Calculations on wurtzite-stannite Cu2ZnSiS4 (temperature: 300) with Boltzmann equation in r²SCAN yield a mean lattice thermal conductivity in r2SCAN at 300 K of 7.8 W/(m K), a lattice thermal conductivity in its worst direction at 300 K by the Boltzmann equation in r2SCAN of 6.52 W/(m K), a ratio of the best direction's lattice thermal conductivity to the worst's at 300 K by the Boltzmann equation in r2SCAN of 1.33, a mean width of the phonons, as a share of their frequency, at 300 K by the Boltzmann equation in r2SCAN of 2.3 % and a share of the lattice thermal conductivity that is tunnelling between modes at 300 K by the Boltzmann equation in r2SCAN of 2 %.